r2SCAN+U gives BaMnGaF₇ (C2/c) (at 300 kelvin) a frequency below which heat is carried (50%) of 39 cm-1 and a frequency below which heat is carried (90%) of 274 cm-1.
DFT-r2SCAN predicts that Ca₂Ge₇O₁₆ (P4̄b2) has a powder d of 0.25 pm/V, a largest d with pump and harmonic polarised alike of 0.34 pm/V and a Miller ratio of 0.020 pm/V.